Calculated properties

Task: estimate the PBEsol result for Hg2Pb2Te3Se [Fmm2].
Answer: ΔHf -0.11 eV per atom